DFT results

According to HSE06, the (0001) surface of HfTa2Nb2 (space group R-3m) (9.5 Å film) has a calculated band gap of 0.00 eV. According to N12, a (110) film of TiRh8 (about 11 Å thick ({100} on the underlying cubic axes), with Pt for the outermost Rh) has a calculated band gap of 0.00 eV. At the HSE06 level, the Ca-Mg-Cu compound CaMg3Cu3 (space group P63/m, #176) shows a calculated band gap of 0.00 eV. At the HSE06 level, the (110) face of Co-Ni compound CoNi5 (space group P4/mmm, #123) (5.2 Å film) shows a calculated band gap of 0.00 eV. According to HSE06, the (110) face of MgPtAs (magnesium platinum arsenide) (space group F-43m, #216) (12.8 Å film) has a calculated band gap of 0.00 eV. At the r2SCAN+D3(BJ)-ATM level, the (10-10) face of GaAl2P3 (gallium aluminum phosphide) (space group P31m, #157) (11.6 Å film) shows a calculated band gap of 2.05 eV. At the AM05 level, Zr2Cu2SiGeAs2 (space group P-4m2) shows a calculated band gap of 0.00 eV. According to PBEsol+SOC, Tb2Ni2Sn (space group P4/mbm) has a calculated band gap of 0.00 eV. According to rev-vdW-DF2, In7GaS8 (indium gallium sulfide) (space group Cm, #8) has a calculated band gap of 0.59 eV. According to HSE12s, the (110) face of Zr-Ni-Cu-Al compound ZrNiCuAl (space group F-43m, #216) (8.6 Å film) has a calculated band gap of 0.00 eV. According to r2SCAN, the (010) face of Ta-W-Mo compound TaWMo2 (space group Immm, #71) (4.5 Å film) has a calculated band gap of 0.00 eV. At the r2SCAN+rVV10 level, the (001) surface of TaNi (space group P4/nmm) (5.8 Å film) shows a calculated band gap of 0.00 eV. According to LDA, ZnNa2PH (space group P21/m, #11) has a calculated band gap of 1.34 eV. According to LDA, TiCoNi2Si2 (titanium cobalt nickel silicide) (space group P21/m, #11) has a calculated band gap of 0.00 eV. According to PBEsol, the (100) face of AlSnS2 (aluminum tin sulfide) (space group I4/mcm, #140) (11.7 Å film) has a calculated band gap of 0.00 eV. At the CAM-B3LYP level, CaLi4As2 (calcium lithium arsenide) (space group C2/m, #12) shows a calculated band gap of 4.22 eV. At the HSE06 level, Cs2IBr3 (space group Cm, #8) shows a calculated band gap of 3.18 eV. According to vdW-DF2, BeZn3S4 (beryllium zinc sulfide) (space group I-42m, #121) has a calculated band gap of 2.67 eV. At the HSE12s level, the (11-20) surface of HfZrCSb (space group P-3m1) (8.5 Å film) shows a calculated band gap of 0.00 eV. Measurements on bulk PbO2 (β, P42/mnm) find an optical gap of 1.7 eV. According to HSE06, an α-PbO2(010) slab (11.9 Å film) has a calculated band gap of 1.18 eV. At the HSE06 level, the Hf-Mn-Rh compound Hf2MnRh (space group P4/mmm, #123) shows a calculated band gap of 0.00 eV. According to r2SCAN, the (101) face of Fe-Co-Al compound FeCo2Al3 (space group P4/mmm, #123) (10.7 Å film) has a calculated band gap of 0.00 eV. According to HISS, the Ta-Mo compound Ta3Mo4 (space group R-3m, #166) has a calculated band gap of 0.00 eV. According to r2SCAN+SOC, V2WSi6 (vanadium tungsten silicide) (space group C222, #21) has a calculated band gap of 0.00 eV.